{"compound": "cubic SrCa₃O₄ (100)", "space_group": "No. 221", "method": "r2SCAN", "E_surf [J/m^2]": 0.68}
{"compound": "tetragonal RhSnSbO₆ (111)", "space_group": "No. 102", "method": "r2SCAN", "remark": "may be polar", "E_surf [J/m^2]": 1.85}
{"compound": "tetragonal KSr₃Ti₂Ta₂O₁₂ (102)", "space_group": "No. 115", "method": "r2SCAN", "E_surf [J/m^2]": 1.36}
{"compound": "orthorhombic K₃TaNb₂B₆O₁₈ (010)", "space_group": "No. 31", "system": "alternative termination", "method": "r2SCAN", "E_surf [J/m^2]": 0.54}
{"compound": "trigonal CdAlSiAs₃ (10-10)", "space_group": "No. 144", "method": "r2SCAN", "remark": "may be polar", "E_surf [J/m^2]": 0.73}
{"compound": "tetragonal BaCaSn₆ (001)", "space_group": "No. 123", "method": "LDA", "E_surf [J/m^2]": 0.58}
{"compound": "orthorhombic CsPrCuTe₃ (152)", "space_group": "No. 63", "method": "r²SCAN+rVV10", "E_surf [J/m^2]": 0.38}
{"compound": "orthorhombic MgAlIrS₄ (121)", "space_group": "No. 74", "method": "r2SCAN", "E_surf [J/m^2]": 0.99}